Simulation summary

## reaction TaCp(CO)4* → Ta(CO)4* + (Cp)* on Al-terminated Al3Ta(110)
harmonic transition-state theory on RPBE//rev-vdW-DF2 results
log10 of the backward rate constant in s⁻¹ (300 °C, per site at unit coverages): -4.8
log10 of the reaction probability per collision from the gas (300 °C): -19.7

## bare Ru(0001) slab, reaction [C6H15O3Si]* + Ru(PhEt)(Et-chd) → [C6H15O3Si]Ru(PhEt)* + Et-chd (Ru(PhEt)(Et-chd) = (1-ethyl-1,4-cyclohexadiene)(ethylbenzene)ruthenium) at a full inhibitor layer of trimethoxy(propyl)silane (bound by Si(nPr)(OMe)3 → SiC6H15O3* + ½ H2; 1.9 per nm²), simulation cell cross-section 1.57 nm²
r2SCAN+rVV10 results
remark: not checked against measurements; from a constrained structure, not a true saddle; the products lie above the transition state
transition-state energy (relative to the separated reactants): 1.70 eV

## aqueous oxidation of the Si-Si bond of SiH-Si at a corner of a ten-atom cage cut from silicon and capped with H, as on a (111) face (a cluster model of silicon) by HO2⁻, 3 additional explicit water molecules, 1 M etchant, stepwise oxidation
B3LYP-D4/C-PCM results
remark: this method missed its lab check
Gibbs energy rise at 25 °C (between the two points that set ωB97M-V's barrier): 58.6 kJ/mol

## dissociative electron attachment to gas-phase OsOCl2 yielding OsOCl⁻ + Cl
CCSD(T)//ωB97X-D3(BJ) results
remark: not checked against measurements; some of this molecule's thresholds have a large triples correction
thermochemical threshold energy at 0 K: 1.25 eV

## amorphous phase of InGaZnO4 (270 K/ps quench), O atom (bonded to 2 In and 1 Ga; 2.74 Å from the defect) at an O vacancy holding one H (charge -1; as H on metal; the missing O was bonded to 2 In and 2 Ga; nearest metals Ga at 2.1 Å, In at 2.4 Å, Ga at 2.4 Å, In at 2.8 Å and In at 3.2 Å)
LAK on r2SCAN geometries results
remark: such values missed their lab check; a learned potential made the glass; it may ionize in a larger cell; metals trap two of the electrons, and in HSE06 such forms are almost never as stable as charge +1; includes a lasting rearrangement of the glass
quadrupole coupling C_Q of ¹⁷O: 4.57 MHz

## non-crystalline In-Zn oxide of metal composition In:Zn = 2:1, O atom (bonded to 2 In and 2 Zn; 3.74 Å from the defect) at an O vacancy holding two H (charge 0; as two H on metals; the missing O was bonded to 2 In and 2 Zn; nearest metals In at 2.1 Å, Zn at 2.2 Å, Zn at 2.3 Å, In at 2.3 Å and Zn at 3.3 Å)
r2SCAN meta-GGA results
remark: such values missed their lab check; a learned potential made the glass
quadrupole coupling C_Q of ¹⁷O: 2.52 MHz
field-gradient asymmetry η: 0.77

## Zn adatom on free-standing graphene with a divacancy
r2SCAN+rVV10 results
remark: this method missed its lab check
binding energy (at its deepest site, against the free atom, positive if bound): 3.30 eV
energy relative to the free atom (at the transition state for passing through): 0.03 eV
energy relative to bulk Zn (at its deepest site): -1.62 eV
energy relative to bulk Zn (at the transition state for passing through): 1.71 eV
energy relative to an adatom on the pristine sheet (at its deepest site): -3.16 eV
energy relative to an adatom on the pristine sheet (at the transition state for passing through): 0.17 eV

## Mo(110) (clean), band of the symmetric C-H stretch of CH3 bonded to C (one mode per cell) at the reacting site after the step EtSH → SEt* + H* (EtSH dissociates at a bond to H), supercell cross-section 1.1 nm²
r2SCAN+rVV10 results
remark: the product may have lower forms
mean length of the stretching bonds: 1.093 Å
Cartesian force constant between the bond's two atoms (along the bond): 29.8 eV/Å²

## gas-phase electron-impact dissociative ionization e + TiCl4(PH3) → TiCl3(PH3)⁺ + Cl + 2e
PBE0-D3(BJ)//ωB97X-D3(BJ) results
remark: not checked against measurements
thermochemical threshold energy at 0 K: 10.76 eV

## monoclinic gallium oxide, Fe substitutional on Ga, most stable geometry for each charge state
HSE06 hybrid DFT results
remark: the supercell may bias an open shell's anisotropy; not checked against measurements
change in formation energy at a hydrostatic volume change of -1.5% (charge -1, Fermi level at the valence band top): 88 meV
change in formation energy at a hydrostatic volume change of +1.5% (charge -1, Fermi level at the valence band top): -89 meV
change in formation energy at -2% biaxial strain in the (001) plane (charge -1, Fermi level at the valence band top): 172 meV
change in formation energy at +2% biaxial strain in the (001) plane (charge -1, Fermi level at the valence band top): -304 meV
change in formation energy at -1% strain under uniaxial stress along [100] (charge -1, Fermi level at the valence band top): 14 meV
change in formation energy at +1% strain under uniaxial stress along [100] (charge -1, Fermi level at the valence band top): -17 meV

## pair of neutral As and Ta atoms in vacuum, most stable electronic state found within the spin-unrestricted approach
scalar-relativistic r2SCAN results
expectation value of S² (0.8 Å apart): 0.00
expectation value of S² (0.9 Å apart): 0.00
expectation value of S² (1 Å apart): 2.01
expectation value of S² (1.1 Å apart): 2.01
expectation value of S² (1.2 Å apart): 2.37
expectation value of S² (1.3 Å apart): 6.01

## low quartz (silica), Mg in an interstitial position, lowest-energy structure on the migration pathway
HSE06 hybrid DFT results
remark: not checked against measurements
relaxation volume (charge +2, Fermi level at the valence band top): -1.3 Å³
relaxation volume (charge +2, Fermi level at the conduction band bottom): 32.3 Å³

## reaction of adsorbed MoO(OH)N with adsorbed H to produce adsorbed MoON and H2O on the Mo/N-terminated (001) surface of β-Mo2N
RPBE//rev-vdW-DF2 results
remark: the saddle is only one stage's, and another may be higher; DFT didn't follow the whole path
activation barrier from the separately adsorbed reactants: 1.72 eV

## fcc Cu(111) / Nb-terminated A15 Nb3Al(001) junction, stack given from the bottom upwards, 15:3 matched surface cells, coherency strain up to 1.7%, azimuthal misorientation 16° between successive crystals' close-packed rows
LAK + Landauer transport results
remark: the same calculation in r2SCAN missed its lab check on sharp joins of pure metals; an idealized interface; may not be converged
specific resistance: 1.30 fΩ m²
mean electron reflection probability (incident from the lower Cu): 61.5 %
mean electron reflection probability (incident from the upper Nb3Al): 50.1 %
Landauer conductance per area: 0.4292 ×10¹⁵ S/m²

## reaction (Cp)* → cyclo[CCHCHCHCH]* + H* on Rh(111) precovered with 9.9 O per nm², cell cross-section 1.01 nm^2
r2SCAN+rVV10//rev-vdW-DF2 results
remark: not checked against measurements; the layer rearranges into a higher form than its reference, and a lower one may exist; the search may have missed a lower arrangement of the layer; the slab's lower magnetic state isn't used
reaction energy (each species adsorbed separately): 1.32 eV

## Sc-doped tetragonal (P42/nmc) Hf0.5Zr0.5O2 with Sc on 6.25% of cation sites and compensating vacancies on 1.56% of O sites, coherent with the (001) plane of the polar phase at -1% biaxial strain, in its own most stable orientation, one SQS supercell (Hf15Zr15Sc2O63)
HSE06 on r2SCAN+rVV10 geometries results
remark: the same calculation in r2SCAN+rVV10 missed its lab check
energy relative to the polar Pca21 film: 35.4 meV per formula unit

## Si-terminated C49-TiSi2(021) slab (cell edges a < c < b) with adsorbed SiBr3CH3
optB88-vdW//rev-vdW-DF2 results
remark: the same calculation in rev-vdW-DF2 missed its lab check
adsorption energy (negative if bound): -0.57 eV
formation energy (against CH4(g), SiH4(g), HBr(g) and H2(g)): -2.89 eV

## gaseous Ru(CO)(CNMe), name: carbonyl(methyl isocyanide)ruthenium
r2SCAN-D4//ωB97X-D3(BJ) results
remark: not checked against measurements; a ground state's spin is unsure
vertical ionization energy: 6.74 eV
adiabatic ionization energy: 6.55 eV
vertical electron affinity: 0.65 eV
adiabatic electron affinity: 1.12 eV

## a-WO3 with 4.1 OH/nm² (W native oxide model), reaction O-H* + MoOCl4 → O-MoCl4(OH)*, simulation cell cross-section 1.46 nm²
r2SCAN+rVV10 results
remark: this method missed its lab check on barriers; one patch of a glass that a learned potential made; other bonds change too; the saddle may be that of another motion
activation barrier (from the adsorbed state): 0.97 eV
transition-state energy (relative to the separated reactants): -0.01 eV

## HfO2:Ca (Pca2₁, 3.12% cation-site substitution, 1.56% of O sites vacant for charge balance), film orientation (001), biaxial strain +3%, alloy model: one Hf31CaO63 SQS, domain state: single, tensor axes: 1 = long axis, 3 = P direction from the fluorite reference
r2SCAN+rVV10 results
remark: not checked against measurements
piezoelectric constant d33,f of a clamped film (along its normal): -8.37 pm/V

## monoclinic YAl3N4 (space group Cm), Fe substitutional on Al, atomically ordered alloy, substitution at the 2a Wyckoff site, 4 neighbouring N atoms, average site–N distance 1.96 Å
DD-RSH-CAM results
remark: this method missed its lab check on levels
zero phonon line (hole capture at charge -1): 2.96 eV
relaxation energy (hole capture at charge -1): 0.88 eV
mean phonon energy (hole capture at charge -1): 68 meV
lower bound on the Huang Rhys factor (hole capture at charge -1): 12.9
classical barrier to nonradiative capture (hole capture at charge -1): 1.22 eV
emission peak if radiative (hole capture at charge -1): 2.08 eV

## one Cd atom adsorbed on free-standing monolayer h-BN perforated by a six-atom (one-ring) hole, adsorption site, 66-atom periodic sheet
r2SCAN+rVV10 results
highest filled level relative to the vacuum (on the atom's side): -5.15 eV
lowest empty level relative to the vacuum (on the atom's side): -3.84 eV

## α-alumina, Sb substitutional on Al
r2SCAN meta-GGA results
Bader charge of the Sb atom (defect charge +2): 3.14 e
Bader charge of the Sb atom (defect charge 0): 2.04 e
Bader charge of the Sb atom (defect charge -1): 1.40 e
Bader charge of the Sb atom (defect charge -2): 0.72 e
Bader charge of the Sb atom (defect charge -4): -0.63 e

## amorphous indium gallium zinc oxide with an atomic ratio of In:Ga:Zn = 1:3:6, O atom (of a hydroxyl; neighbours Zn at 1.94 Å (which has 4 O), Zn at 2.03 Å (5 O), Zn at 2.07 Å (4 O); H at 1.020 Å; 1.02 Å from the defect) at interstitial H (charge +1; as a hydroxyl; nearest metals Zn at 2.2 Å, Zn at 2.4 Å, Zn at 2.4 Å, Ga at 2.6 Å and Zn at 2.8 Å)
HSE06 ΔSCF on r2SCAN geometries results
remark: a learned potential made the glass; includes a lasting rearrangement of the glass; without the cell's charged background, about 0.2 eV higher per unit of positive charge
core-level O 1s binding-energy shift (relative to its element's mean in the defect-free film): 1.27 eV

## free-standing (010) slab of polar orthorhombic (Pca21) Hf0.5Zr0.5O2 with 6 cation layers, 2 HF adsorbed for every 27 Å² of each face, alternately stacked Hf and Zr planes, polar direction parallel to c
r2SCAN+rVV10 results
remark: not checked against measurements; sensitive to the arrangement of H
magnitude of the difference between its faces' vacuum levels: 0.00 eV
change in ionisation energy from the bare film (from the bulk band edge, mean of both faces): 0.21 eV

## the aqueous cleavage of the Si-H bond of Si(BH3⁻)(SiH3)(OH)-H (a cluster model of silicon with boron) by water, 3 further explicit waters, in pure water, direct path with no adduct
ωB97M-V/C-PCM//B3LYP-D4 results
remark: this method missed its lab check
Gibbs energy of the reactant complex relative to the separated reactants (25 °C): 18.7 kJ/mol
Gibbs energy of the transition state relative to the separated reactants (Si-O forms, Si-H breaks and 3 H transfers, 25 °C): 152.9 kJ/mol
Gibbs energy of the product complex relative to the separated reactants (25 °C): -63.4 kJ/mol

## gas-phase electron-impact dissociative ionization e + GaHCl → GaCl⁺ + H + 2e
CCSD(T)//ωB97X-D3(BJ) results
remark: not checked against measurements
thermochemical threshold energy at 0 K: 10.87 eV

## bare Co(0001) slab, reaction Ru(C6H6)(chd) → Ru(chd)* + C6H6* (Ru(C6H6)(chd) = (benzene)(1,3-cyclohexadiene)ruthenium), 0.84 nm² supercell, gas pressure 10 Pa
transition-state theory on optB88-vdW//r2SCAN+rVV10 results
remark: r2SCAN+rVV10 missed its lab check on sticking probabilities; a higher saddle may lie on the way; crowded by its periodic images; the adsorbed molecule has a nearly broken bond; the product can fall back, so it assumes a further step that takes 1 s; the saddle may be that of another motion
log10 of the net rate per site in s⁻¹, ignoring competing reactions (150 °C): 4.2
log10 of the net rate per site in s⁻¹, ignoring competing reactions (250 °C): 4.1
log10 of the net rate per site in s⁻¹, ignoring competing reactions (350 °C): 3.8
log10 of the net rate per site in s⁻¹, ignoring competing reactions (450 °C): 3.0

## Ge–Si oxidation by ClO⁻(aq) in SiGe modeled as the Ge(SiH3)(OH)2-SiH3 cluster, 3 additional explicit water molecules, 1 M etchant, stepwise oxidation
ωB97M-V/C-PCM//B3LYP-D4 results
remark: this method missed its lab check
Gibbs energy of the reactant complex relative to the separated reactants (25 °C): 14.9 kJ/mol
Gibbs energy of the first transition state relative to the separated reactants (Si-O forms, 25 °C): 28.8 kJ/mol
Gibbs energy of the intermediate relative to the separated reactants (with the bond whole, 25 °C): 26.0 kJ/mol
Gibbs energy of the second transition state relative to the separated reactants (Ge-O forms, Ge-Si breaks and O-Cl breaks, 25 °C): 33.5 kJ/mol
Gibbs energy of the product complex relative to the separated reactants (25 °C): -434.1 kJ/mol

## an isolated pair of neutral K and Se atoms, lowest electronic state found, head-on collision, by centre-of-mass energy
scalar-relativistic Hartree-Fock results
remark: not checked against measurements
distance of closest approach (at 1 eV): 2.167 Å
distance of closest approach (at 3 eV): 1.996 Å
distance of closest approach (at 10 eV): 1.698 Å
distance of closest approach (at 30 eV): 1.364 Å
distance of closest approach (at 100 eV): 1.055 Å
distance of closest approach (at 300 eV): 0.779 Å

## I/Cu(111) with 13.7 I atoms nm⁻² adsorbed on the originally clean surface, reaction I(g) → I(surface), 0.66 nm^2 surface supercell
r2SCAN+rVV10 results
remark: this method missed its lab check; a rebuilt layer, which a real surface needn't reach; r2SCAN+rVV10's magnetism here may be an artefact
mean reaction energy (from zero up to this coverage): -2.16 eV

## the aqueous equilibrium [Sn(OH)6]²⁻ + C2H4O2 ⇌ [Sn(C2H3O2)(OH)5]²⁻ + H2O, ligand, in any protonation state: acetate
DLPNO-CCSD(T)/CBS//B3LYP-D4 plus ωB97M-V/SMD solvation with no outer waters results
remark: not checked against measurements, and ωB97M-V/SMD's mean absolute error on binding constants is 8.1 log units
log10 of the equilibrium constant at 25 °C: 5.7